Crystal & Space group & Case & experiment & Method & Remark & Result \\
\hline
15R-SiC & - & at 15 GPa & SiC (15R, R3m) at ambient pressure: highest zone-centre phonon = 965 cm⁻¹ (Raman) & PBEsol & without LO-TO splitting & highest phonon wavenumber at q = 0 (without LO–TO splitting) 985 cm-1 \\
tetragonal HfPd2Cu & I4/mmm & - & - & PBEsol & - & elastic stiffness c13 149.3 GPa; elastic stiffness c33 277.9 GPa; elastic stiffness c44 89.06 GPa; polycrystalline Poisson's ratio ν (Hill average) 0.328; longitudinal sound velocity vl (polycrystalline) 4.751 km s⁻¹; transverse elastic wave velocity in the polycrystal 2.403 km s⁻¹ \\
hexagonal KAs4O6I & P6/mmm & - & - & DD-RSH-CAM & - & computed min. direct gap 5.053 eV \\
tetragonal Cu4Si & I4/m & +0.75% uniaxial strain along [001] & - & WC & - & average DOS within approximately ±0.2 eV of the Fermi level 0.263 states/eV per atom \\
tetragonal Ga6AlN7 & I-4m2 & - & - & r2SCAN & - & average electron effective mass 0.20 m_e \\
CsRbBi2S4 & C2 & - & - & r2SCAN & doubtful & hole effective mass mh* harmonically averaged over directions 5.321 m_e \\
monoclinic NaAlSe2 & C2/c & +0.8% biaxial strain in the (001) plane & - & r2SCAN-L & - & atomic volume 25 Å³/atom \\
rhombohedral KMg4Sb3 & R-3m & +2% biaxial strain in the (0001) plane & - & MACE-MPA-0+D3(BJ) (machine-learned potential) & without LO-TO splitting & highest phonon wavenumber at q = 0 (without LO–TO splitting) 288 cm-1 \\
orthorhombic TiSi3C4 & Pmm2 & -0.5% biaxial strain in the (001) plane & - & DD-r2SCANH & - & computed band gap 2.2 eV \\
HgSe & Cmc21 & - & - & LDA & - & maximum zone-centre phonon frequency ω_max of the modelled cell 185.0 cm-1 \\
ScCuSi & P63/mmc & - & - & LDA & - & atomic volume 15 Å³/atom \\
orthorhombic MgZrCo & Cmcm & - & - & PBEsol & - & compression modulus 75 GPa \\
tetragonal Ti3In & I4/mmm & -1% uniaxial strain along [001] & - & HSE06 & - & computed band gap 0.0 eV \\
cubic Hf2MoPt & Fm-3m & - & - & LDA & - & average DOS within approximately ±0.2 eV of the Fermi level 0.358 states/eV per atom; ⟨vF⟩ 4.427 10⁵ m/s \\
EuLiSF & P4/nmm & - & - & SevenNet-l3i5 (machine-learned potential) & without LO-TO splitting & highest phonon wavenumber at q = 0 (without LO–TO splitting) 415 cm-1 \\
orthorhombic La2OTe2 & Ibam & - & - & HSE06 & - & computed band gap 0.8 eV \\